La6CoZnIn2 (R-3) was studied in r2SCAN meta-GGA, where its Co–In nearest-neighbor distance equals 2.72 Å, its La–Co nearest-neighbor distance equals 3.02 Å and its La–Zn nearest-neighbor distance equals 3.15 Å. Within r2SCAN meta-GGA, tetragonal Ba$_{2}$AuIn$_{4}$Ga$_{3}$ (P$\bar{4}$m2) is found to have a DOS at the Fermi level (SOC included) of 0.36 per eV per atom.